DFT results

Formula; Space group; System; Method; Remark; Result; measured
tetragonal Sc-Ir-Rh-Pb compound Sc₃IrRhPb; I4/mmm; I4/mmm order with 80% unlike pairs; PBEsol; -; "average DOS within approximately ±0.4 eV of the Fermi level 0.571 states/eV per atom; relative energy vs. the I4/mmm ordering with 100% heteroatomic pairs 1.722 meV atom⁻¹"; -
hexagonal tantalum molybdenum telluride (TaMo₂Te₆); P6̄m2; -; vdW-DF3-opt1; -; cell volume per atom 27 Å³/atom; -
monoclinic Be₂Ge₂P₃Sb; C2; -; HSE06; -; ΔHf -0.2 eV per atom; -
K2TeBrCl5; I4mm; +1.2% uniaxial strain along [100]; PET-OMat-S (machine-learned potential); -; "strain energy 0.031 meV atom⁻¹; σ_uniaxial (tensile > 0) 0.137 GPa"; -
tetragonal iron aluminum silicide (Fe₄AlSi₃); P4/mmm; -2.4% biaxial strain in the (100) plane; LAK; doubtful: the k-mesh, or the interpolation on it, may be too coarse; average DOS within approximately ±0.2 eV of the Fermi level 0.261 states/eV per atom; -
Heusler Co₂MnSi; -; +2.4% biaxial strain in the (001) plane; PBEsol+SOC; -; "average DOS within approximately ±0.2 eV of the Fermi level 0.313 states/eV per atom; largest atomic spin magnetic moment 2.956 μB; largest orbital moment magnitude on any atom 0.028 μB"; unstrained Co2MnSi (L21, Fm-3m): ordered moment = 3.6 μB (for Mn)
trigonal AlIn₅N₃Sb₃; P3m1; -; MS-B86bl; doubtful: it includes the strain energy of another functional's geometry; ΔHf 0.2 eV per atom; -
tetragonal Zr-Ru-In compound Zr₅Ru₄In; P4/mmm; +2.4% uniaxial strain along [100], other dimensions held; HSE06; doubtful; average DOS within approximately ±0.2 eV of the Fermi level 0.224 states/eV per atom; -
cubic lithium platinum hydride (Li₂PtH₆); Fm3̄m; -; OFR2; -; cell volume per atom 8 Å³/atom; -
monoclinic scandium oxide (ScO₂); C2/m; +2.4% biaxial strain in the (001) plane; HSE06; -; calculated bandgap energy 5.2 eV; -
Rb2Na3Br5; C2/m; +1% uniaxial strain along [001], other dimensions held; PBEsol; -; calculated direct band gap 3.883 eV; -
cubic lead aluminum bismuth oxide (Pb₂AlBiO₆); Fm3̄m; -; HSE06; doubtful: two programs disagree under PBEsol; calculated bandgap energy 1.5 eV; -
tetragonal In-Sc-Bi compound InScBi; P4/nmm; -; MACE-MPA-0 (machine-learned potential); -; K0 37 GPa; -
Mo2ZrS4Te2; P-3m1; -; LDA; doubtful: it includes the strain energy of another functional's geometry; ΔHf -0.9 eV per atom; -
monoclinic KH₂PO₃S; Cm; +2% biaxial strain in the (001) plane; HSE06@PBE; -; calculated direct band gap 5.922 eV; -
Li7In; P-1; -; HISS; -; cell volume per atom 20 Å³/atom; -
hexagonal Mg-La-Sm-Cu compound Mg₂LaSmCu₄; P6̄m2; +0.5% uniaxial strain along [0001]; HSE06; -; calculated bandgap energy 0.0 eV; -
tetragonal Ti-Fe-Pd compound TiFePd₂; I4/mmm; -; RPA@PBEsol; doubtful: it includes the strain energy of another functional's geometry; ΔHf -0.5 eV per atom; -
tetragonal Ta-Co-Al compound TaCo₄Al₃; I4/mmm; -; r²SCAN+rVV10; -; ΔHf -0.5 eV per atom; -
monoclinic ordered Sn₂Se₂.₅S₀.₅; C2/m; -; MACE-MPA-0 (machine-learned potential); -; ΔHf -0.3 eV per atom; -
monoclinic C₁₈H₁₂N₂O₂; C2; -; rVV10; doubtful; hole eff. mass (directional harmonic avg.) 4.301 m_e; -
orthorhombic zirconium selenide (Zr₃Se); Cmcm; -; MACE-MPA-0 (machine-learned potential); -; ΔHf -0.7 eV per atom; -
orthorhombic barium strontium aluminum germanide (BaSrAl₄Ge₄); Cmmm; +4.5% shear strain between [100] and [001]; PBEsol; doubtful; strain energy 2.904 meV atom⁻¹; -
trigonal cadmium tantalum niobium oxide (Cd₄TaNbO₉); P3c1; -; r2SCAN; -; ΔHf -2.1 eV per atom; -
trigonal HfP₂O₆F₂; P3̄m1; -; vdW-DF-C09; -; electron effective mass m* 0.90 m_e; -
cubic Ba-Pt compound Ba₄Pt; Pm3̄m; +1.5% biaxial strain in the (001) plane; PBEsol; -; "average DOS within approximately ±0.2 eV of the Fermi level 0.770 states/eV per atom; strain energy 2.833 meV atom⁻¹; average of the two in-plane principal stresses (tension taken as positive) 0.595 GPa"; -
tetragonal Ti-Ru-Al compound TiRuAl₅; P4/mmm; -3% biaxial strain in the (001) plane; rMS-RPBEl; -; cell volume per atom 16 Å³/atom; -
hexagonal scandium aluminum phosphide (ScAl₂P₆); P6/mmm; -; LDA; -; ΔHf 0.0 eV per atom; -
rhombohedral GeSb₂S₄; R3̄m; -; LDA; doubtful: it includes the strain energy of another functional's geometry; total energy with respect to the I4̄m2 structure 129.8 meV atom⁻¹; -
stannite-type SnCu₂MgS₄; -; -; PBEsol; -; electron effective mass m* 0.09 m_e; -
NiAs-type TiSe; -; at 3 GPa; HSE06; -; "average DOS within approximately ±0.2 eV of the Fermi level 0.337 states/eV per atom; average vF 3.066 10⁵ m/s"; -
stannite CdCu₂SiTe₄; -; -; HSE06; -; cell volume per atom 28 Å³/atom; -